{"compound": "Pb2MgSeTe2", "space_group": "I4/mmm", "method": "LDA", "E_f [eV/atom]": -0.53}
{"compound": "B5N3As2", "space_group": "Cm", "method": "SOGGA", "E_f [eV/atom]": -0.28}
{"compound": "GdCoAl5", "space_group": "P4/mmm", "method": "HSE06", "remark": "doubtful: it includes the strain energy of another functional's geometry", "E_f [eV/atom]": -0.41}
{"compound": "PtNi2Ge4", "space_group": "R-3m", "method": "LDA", "E_f [eV/atom]": -0.36}
{"compound": "C9Cl5N", "space_group": "P-1", "method": "SevenNet-0+D3(BJ) (machine-learned potential)", "E_f [eV/atom]": 0.20}
{"compound": "NbCdI4", "space_group": "C2/m", "method": "vdW-DF-C09", "remark": "doubtful: the cells may be in different spin or electronic states, so their differences needn't come from the stated change", "E_f [eV/atom]": -0.76}
{"compound": "LaPo", "space_group": "Fm-3m", "method": "r²SCAN+SOC", "E_f [eV/atom]": -1.38}
{"compound": "Ti3AuIn2", "space_group": "P4/mmm", "method": "SOGGA", "E_f [eV/atom]": -0.30}
{"compound": "Ti3Ru2Cu", "space_group": "I4/mmm", "system": "I4/mmm ordered phase, 67% dissimilar pairs", "method": "r²SCAN", "E_f [eV/atom]": -0.56}
{"compound": "Co2Pt3Ni2", "space_group": "Cm", "method": "PBEsol", "E_f [eV/atom]": -0.02}
{"compound": "Ca2Mg2AgAu3Zn2", "space_group": "C2", "method": "MACE-MPA-0 (machine-learned potential)", "E_f [eV/atom]": -0.48}
{"compound": "Ti4Ge3O", "space_group": "Cmmm", "method": "PBEsol", "E_f [eV/atom]": -0.88}
{"compound": "Ag4Mg5Al", "space_group": "P4/mmm", "method": "MS-B86bl", "remark": "doubtful: it includes the strain energy of another functional's geometry", "E_f [eV/atom]": -0.22}
{"compound": "Mg4AlSe5", "space_group": "I4/mmm", "method": "r²SCAN", "E_f [eV/atom]": -1.25}
{"compound": "ZrCu6Al", "space_group": "P4/mmm", "method": "MACE-MPA-0 (machine-learned potential)", "E_f [eV/atom]": -0.08}
{"compound": "Ag3Bi2", "space_group": "C2/m", "method": "WC", "remark": "doubtful: it includes the strain energy of another functional's geometry", "E_f [eV/atom]": 0.11}
{"compound": "MgGeIn2O5", "space_group": "P3m1", "method": "r²SCAN+rVV10", "E_f [eV/atom]": -1.71}
{"compound": "Cu3PTe4", "space_group": "P-43m", "method": "SCAN", "remark": "doubtful: it includes the strain energy of another functional's geometry", "E_f [eV/atom]": 0.00}
{"compound": "TaW3SSe7", "space_group": "P3m1", "method": "rev-vdW-DF2", "E_f [eV/atom]": -0.65}
{"compound": "Ta4RhIn", "space_group": "I422", "method": "HSE06", "E_f [eV/atom]": 0.04}
{"compound": "Na2ScInCl6", "space_group": "R3", "system": "R3 order with 38% unlike pairs", "method": "r²SCAN", "remark": "doubtful: it includes the strain energy of another functional's geometry", "E_f [eV/atom]": -1.98}
{"compound": "Al2SSeTe", "space_group": "P1", "system": "P1 ordered phase, 62% dissimilar pairs", "method": "r²SCAN", "E_f [eV/atom]": -0.90}
{"compound": "Sr2ScNbO6", "space_group": "C2/m", "method": "PBEsol", "E_f [eV/atom]": -3.26}
{"compound": "Ag2SiS3", "space_group": "Cc", "method": "PBEsol+D3(BJ)", "remark": "doubtful: it includes the strain energy of another functional's geometry", "E_f [eV/atom]": -0.39}
{"compound": "Nb3BC3", "space_group": "Imm2", "method": "BEEF-vdW", "E_f [eV/atom]": -0.19}
{"compound": "Li2BaAsP", "space_group": "I4mm", "method": "RPA@r²SCAN", "E_f [eV/atom]": -1.00}
{"compound": "Sr3Zn2P4", "space_group": "C2/m", "method": "SOGGA", "E_f [eV/atom]": -0.84}
{"compound": "MnRhCoSi", "space_group": "F-43m", "method": "TM", "remark": "doubtful: it includes the strain energy of another functional's geometry", "E_f [eV/atom]": -0.60}
{"compound": "Zr2Ti3Cr", "space_group": "R-3m", "method": "OFR2", "remark": "doubtful: it includes the strain energy of another functional's geometry", "E_f [eV/atom]": 0.05}
{"compound": "In7Zn5", "space_group": "Pmm2", "method": "r²SCAN", "E_f [eV/atom]": 0.11}
{"compound": "C2H6Br5SeTa", "space_group": "Cmc21", "method": "HSE06+D3(BJ)", "remark": "doubtful: it includes the strain energy of another functional's geometry", "E_f [eV/atom]": -0.60}
{"compound": "WIrCoCu", "space_group": "F-43m", "method": "PBEsol", "E_f [eV/atom]": 0.06}